First-principles data

transition-state theory on RPBE//r2SCAN+rVV10 run on hydrogen-terminated Si(001)-2×1 surface, reaction H* + H* → H2(g) (recombinative desorption; both atoms leave one Si atom) with both atoms from the first of two neighbouring top atoms that aren't dimerised (SiH-H and SiH-H), 2.36 nm² cell (remark: r2SCAN+rVV10 missed its lab check on barriers) finished: log10 of the rate constant of crossing the barrier in s⁻¹ (400 °C) = 0.0, log10 of the rate constant of crossing the barrier in s⁻¹ (600 °C) = 3.1, log10 of the rate constant of crossing the barrier in s⁻¹ (800 °C) = 5.1, log10 of the rate constant of crossing the barrier in s⁻¹ (1000 °C) = 6.4
transition-state theory on HSE06-D3(BJ)//r2SCAN+rVV10 with a CCSD(T) cluster correction run on β-Si3N4(0001) with 6.0 OH and 6.0 NH per nm², etch step (*N)2(*NH)Si(OH) + HF(g) + HF(g) → (*N)2SiF(OH)···*NH2 + HF(g) (HF adding across the Si-N back bond (to *NH), with a second HF as the proton's relay), 1.50 nm² cell (remark: r2SCAN+rVV10 missed its lab check on barriers; a higher saddle may lie on the way; the products lie above the transition state; the surface is metastable, as it has a lower form) finished: log10 of the rate constant of crossing the barrier in s⁻¹ (from the adsorbed state, 25 °C) = -6.2, log10 of the rate constant of crossing the barrier in s⁻¹ (from the adsorbed state, 250 °C) = 1.6, log10 of the rate constant of crossing the barrier in s⁻¹ (from the adsorbed state, 600 °C) = 5.6
transition-state theory on rev-vdW-DF2//r2SCAN+rVV10 run on otherwise H-terminated Si(110), reaction CH3* + H* → CH4(g) (recombinative desorption) at two bonded surface atoms (Si-CH3 and Ge-H), 1.25 nm² cell (remark: r2SCAN+rVV10 missed its lab check on barriers; a higher saddle may lie on the way) finished: log10 of the rate constant of crossing the barrier in s⁻¹ (400 °C) = -4.4, log10 of the rate constant of crossing the barrier in s⁻¹ (600 °C) = -0.4, log10 of the rate constant of crossing the barrier in s⁻¹ (800 °C) = 2.2, log10 of the rate constant of crossing the barrier in s⁻¹ (1000 °C) = 4.0
transition-state theory on HSE06-D3(BJ)//r2SCAN+rVV10 run on α-cristobalite SiO2(101) with 4.9 single silanols per nm², reaction O-H* + SiH3(NiPr2) → O-SiH2(NiPr2)* + H2 (first ligand exchange), 1.63 nm² cell (remark: r2SCAN+rVV10 missed its lab check on barriers) finished: log10 of the rate constant of crossing the barrier in s⁻¹ (from the adsorbed state, 100 °C) = -8.9, log10 of the rate constant of crossing the barrier in s⁻¹ (from the adsorbed state, 200 °C) = -4.5, log10 of the rate constant of crossing the barrier in s⁻¹ (from the adsorbed state, 300 °C) = -1.6, log10 of the rate constant of crossing the barrier in s⁻¹ (from the adsorbed state, 400 °C) = 0.4
transition-state theory on rev-vdW-DF2//r2SCAN+rVV10 run on Ge(001)-2×1:H with one Sn substituent at the partner site of the first atom's dimer, reaction H* + H* → H2(g) (recombinative desorption) at neighbouring atoms of two dimers in one row (Ge-H and Ge-H), 2.56 nm² cell (remark: r2SCAN+rVV10 missed its lab check on barriers) finished: log10 of the rate constant of crossing the barrier in s⁻¹ (300 °C) = 1.9, log10 of the rate constant of crossing the barrier in s⁻¹ (400 °C) = 3.6, log10 of the rate constant of crossing the barrier in s⁻¹ (500 °C) = 4.8
transition-state theory on RPBE//r2SCAN+rVV10 run on H-covered Si(001)-2×1, with one Sn atom as the first atom's partner in its dimer, reaction H* + H* → H2(g) (recombinative desorption) at neighbouring atoms of two dimers in one row (Si-H and Si-H), 2.36 nm² cell (remark: r2SCAN+rVV10 missed its lab check on barriers) finished: log10 of the rate constant of crossing the barrier in s⁻¹ (400 °C) = -1.6, log10 of the rate constant of crossing the barrier in s⁻¹ (600 °C) = 2.0, log10 of the rate constant of crossing the barrier in s⁻¹ (800 °C) = 4.3, log10 of the rate constant of crossing the barrier in s⁻¹ (1000 °C) = 5.9
transition-state theory on HSE06-D3(BJ)//r2SCAN+rVV10 run on clean Si(001)-(2×1) under +3.0% biaxial strain, reaction Sb (second layer) + Si (top layer) → Sb (top layer) + Si (second layer) (direct exchange between the top two layers; the two bonded atoms swap places directly, with no adatom or vacancy to help), 2.51 nm² cell (remark: not checked against measurements; a bare dimer is flat rather than buckled in some state; its electronic state is in doubt; on this stretched face a flat dimer may be lower) finished: log10 of the rate constant of crossing the barrier in s⁻¹ (400 °C) = 5.9, log10 of the rate constant of crossing the barrier in s⁻¹ (600 °C) = 7.5, log10 of the rate constant of crossing the barrier in s⁻¹ (800 °C) = 8.6, log10 of the rate constant of crossing the barrier in s⁻¹ (1000 °C) = 9.3
transition-state theory on HSE06-D3(BJ)//r2SCAN+rVV10 run on AlN (101̄0) surface, NH₂:Al = 1:1 and H:N = 1:1 in the top layer, NH₂ on Al and H on N, reaction N-H* + MoO2Cl2 → N-MoO2Cl* + HCl (first ligand exchange), 0.93 nm² cell (remark: r2SCAN+rVV10 missed its lab check on barriers; a lower path may exist; the products lie above the transition state) finished: log10 of the rate constant of crossing the barrier in s⁻¹ (from the adsorbed state, 100 °C) = 5.9, log10 of the rate constant of crossing the barrier in s⁻¹ (from the adsorbed state, 200 °C) = 7.4, log10 of the rate constant of crossing the barrier in s⁻¹ (from the adsorbed state, 300 °C) = 8.4, log10 of the rate constant of crossing the barrier in s⁻¹ (from the adsorbed state, 400 °C) = 9.1
transition-state theory on rev-vdW-DF2//r2SCAN+rVV10 run on 4H-SiC(0001), with one H on each top Si atom, reaction Si-H* + Si2Cl6 → Si-Si(SiCl3)Cl2* + HCl (ligand exchange on a hydrogen-ended surface; SiCl3 = trichlorosilyl), 0.98 nm² cell (remark: not checked against measurements; on the hexagonally stacked one of this polytype's two terraces) finished: log10 of the rate constant of crossing the barrier in s⁻¹ (from the adsorbed state, 300 °C) = -14.7, log10 of the rate constant of crossing the barrier in s⁻¹ (from the adsorbed state, 400 °C) = -10.6
transition-state theory on rev-vdW-DF2//r2SCAN+rVV10 run on hydroxylated monoclinic HfO2(-111), with 2.3 terminal OH and 2.3 bridging OH per nm², reaction O-H* + AlMe2(OiPr) → O-AlMe(OiPr)* + CH4 (first ligand exchange), 1.31 nm² cell (remark: r2SCAN+rVV10 missed its lab check on barriers) finished: log10 of the rate constant of crossing the barrier in s⁻¹ (from the adsorbed state, 100 °C) = 6.4, log10 of the rate constant of crossing the barrier in s⁻¹ (from the adsorbed state, 200 °C) = 7.8, log10 of the rate constant of crossing the barrier in s⁻¹ (from the adsorbed state, 300 °C) = 8.7, log10 of the rate constant of crossing the barrier in s⁻¹ (from the adsorbed state, 400 °C) = 9.4
transition-state theory on rev-vdW-DF2//r2SCAN+rVV10 run on amorphous InGaZnO4 with 6.9 OH per nm², reaction O-TaCl4* + H2O → O-TaCl3(OH)* + HCl (co-reactant's ligand exchange; following O-H* + TaCl5 → O-TaCl4* + HCl; the grafted Ta is bonded to one O and one OH of the surface), 1.16 nm² cell (remark: r2SCAN+rVV10 missed its lab check on barriers; a higher saddle may lie on the way; one patch of a glass that a learned potential made; other bonds change too) finished: log10 of the rate constant of crossing the barrier in s⁻¹ (from the adsorbed state, 100 °C) = -0.9, log10 of the rate constant of crossing the barrier in s⁻¹ (from the adsorbed state, 200 °C) = 2.3, log10 of the rate constant of crossing the barrier in s⁻¹ (from the adsorbed state, 300 °C) = 4.5, log10 of the rate constant of crossing the barrier in s⁻¹ (from the adsorbed state, 400 °C) = 6.0
transition-state theory on RPBE//r2SCAN+rVV10 run on clean w-ZnO(101̄0), reaction MoO2Cl* → MoO2* + Cl* (further dissociation; following MoO2Cl2 → MoO2Cl* + Cl*; the grafted Mo is bonded to two O of the surface), 1.34 nm² cell (remark: not checked against measurements) finished: log10 of the rate constant of crossing the barrier in s⁻¹ (100 °C) = 11.4, log10 of the rate constant of crossing the barrier in s⁻¹ (200 °C) = 11.8, log10 of the rate constant of crossing the barrier in s⁻¹ (300 °C) = 12.1